Computed values

- CeBiSe2Cl2 (P4mm): PBE+D3(BJ) atomic volume 24.4 Å³ per atom